Computed values

Y₂Cu₇ (R3̄m) by DFT-r2SCAN -> ε2 at 3 eV excluding the intraband (Drude) term 8.1, ε2 at 5 eV excluding the intraband (Drude) term 6.8